Calculated properties

HSE gives Ti substituting for Zr (8-fold site) in Zr5Ir3 (P63/mcm) (1 in 20) an energy of substitution of -0.23 eV. HSE gives Pd_Ag (6-fold site) in Ca₃Ag₈ (Im3̄m) (1 in 32) an energy of substitution of -0.65 eV. r²SCAN+D3(BJ)-ATM predicts that P_O (2-fold site) in Rb₃NaW₂O₈ (P3̄m1) (1 in 16) (remark: doubtful: it includes the strain energy of another functional's geometry) has an energy of substitution of 5.38 eV. r²SCAN+rVV10 predicts that O substituting for F in LaInF6 (Fm-3m) (1 in 24) has an energy of substitution of 4.42 eV. vdW-DF3-opt2 gives Bi_Si in Ta₄SiSe₈ (F4̄3m) (1 in 4) (remark: doubtful: it includes the strain energy of another functional's geometry) an energy of substitution of 0.03 eV. LDA predicts that Cd_In in Ag₃In (C2/m) (1 in 8) (remark: doubtful: it includes the strain energy of another functional's geometry) has an energy of substitution of -0.02 eV. PET-OMat-S (machine-learned potential) gives Al_Cu in hexagonal beta-CuCNS (1 in 18) an energy of substitution of -0.11 eV. GGA-PBEsol predicts that Tl substituting for Sn (next to 2 Ge, 1 Si and 1 Sn) in Sn3Ge3Si2 (Pm) (1 in 12) has an energy of substitution of 0.99 eV. GGA-PBEsol gives Te_P (site 3 of 6) in Ga₃AlP₃As (Pmm2) (1 in 12) an energy of substitution of 1.42 eV. HSE gives Ge_S in GaS (R3̄m) (1 in 14) (remark: doubtful: it includes the strain energy of another functional's geometry) an energy of substitution of 3.17 eV. r²SCAN+D3(BJ) gives Hg_In in Bi2Te3-type In₂Te₃ (1 in 14) (remark: doubtful: it includes the strain energy of another functional's geometry) an energy of substitution of 1.11 eV. rev-vdW-DF2 gives Lu_In in β-InSe (1 in 16) an energy of substitution of -1.40 eV. GGA-PBEsol gives Mo_Ta in Ta₂WN₃ (P31m) (1 in 12) (remark: doubtful: the cells may differ in a second way, such as a distortion that only some of them made, so their differences needn't come from the stated change) an energy of substitution of 1.98 eV. r²SCAN predicts that P_Te (4-fold site) in Nb₃Sb₂Te₅ (I4̄3m) (1 in 20) has an energy of substitution of 1.35 eV. r²SCAN predicts that Ni substituting for Pd in Heusler ScPd2In (Fm-3m) (1 in 16) has an energy of substitution of 0.98 eV. vdW-DF2 gives Mo substituting for W in WIr3 (Pm-3m) (1 in 8) (remark: doubtful: it includes the strain energy of another functional's geometry) an energy of substitution of -0.07 eV. SevenNet-0 (machine-learned potential) predicts that Sb_Zn in BaZnSe₂ (P4₂/m) (1 in 8) has an energy of substitution of 0.99 eV. r²SCAN predicts that Ge_Bi (site 2 of 2) in LiIrBi₂O₆ (R3) (1 in 6) has an energy of substitution of -0.11 eV. GGA-PBEsol predicts that S substituting for Se (site 2 of 4) in MgCd5Se6 (R3) (1 in 12) has an energy of substitution of -0.11 eV. PET-OMAD-S (machine-learned potential) predicts that Ta_Ti (next to 1 C) in Ti₃GaC (C2/m) (1 in 18) has an energy of substitution of 0.21 eV. r²SCAN+D3(BJ) gives P_Se in TeOSe (P2₁/m) (1 in 8) an energy of substitution of 1.57 eV. SevenNet-l3i5 (machine-learned potential) predicts that N substituting for C in Si3C (P-6m2) (1 in 8) has an energy of substitution of 0.11 eV. r²SCAN+D3(BJ) gives S substituting for O (site 4 of 4) in NbVO5 (Pnma) (1 in 20) an energy of substitution of 2.67 eV. LDA predicts that Sb_Te (site 1 of 2) in In₄Te₂SeS (R3m) (1 in 8) (remark: doubtful: it includes the strain energy of another functional's geometry) has an energy of substitution of 1.23 eV.